1. hexagonal LiZn3 [P63/mmc], (0001) slab, thickness t = 4.3 Å: r2SCAN surface energy 0.84 J m⁻²